{"compound": "Ti7ZrCa8O24", "space_group": "I4/m", "method": "HSE06 hybrid DFT", "theoretical band-gap energy (incl. SOC) [eV]": 3.98, "ρ_calc [g/cc]": 4.13, "E_hull (compound itself excluded from the hull) [meV per atom]": 31}
{"compound": "NbV15Si8O56", "space_group": "R3", "method": "HSE06 hybrid DFT", "theoretical band-gap energy (incl. SOC) [eV]": 3.92}
{"compound": "Ga7BiAg8O16", "space_group": "C2/m", "method": "r²SCANh", "theoretical band-gap energy (incl. SOC) [eV]": 1.97, "ρ_calc [g/cc]": 7.51, "E_hull (compound itself excluded from the hull) [meV per atom]": 53}
{"compound": "Al27Cu9As18TeSe17", "space_group": "Pmm2", "method": "r²SCANh", "theoretical band-gap energy (incl. SOC) [eV]": 1.88, "ρ_calc [g/cc]": 4.26, "E_hull (compound itself excluded from the hull) [meV per atom]": 12}